Calculated properties

At the r2SCAN+rVV10 level, C at the coincidence interface of Cu(111) with two sheets of 2H-MoS2 (one solute atom per 1.04 nm², matched at 19:12 surface cells, rotated by 6.6°, MoS2 strained by -0.2% and -0.2%) (remark: not checked against measurements; an idealized interface, with no sites tried inside the MoS2) shows a lowest segregation energy, referenced to an interstitial site in bulk Cu (negative values favour segregation) of -0.23 eV. According to r2SCAN, boron at the coincidence-lattice interface of copper (111) with the nitrogen-terminated (0001) face of WC-type TaN (substituting on the most open Cu site, one solute atom per 0.66 nm², matched at 4:3 surface cells, rotated by 30°, TaN strained by -0.6% and -0.6%) (remark: not checked against measurements; an idealized interface, with no sites tried inside the TaN) has a ΔE_seg from a bulk Cu interstitial site (negative = attractive) of 0.21 eV.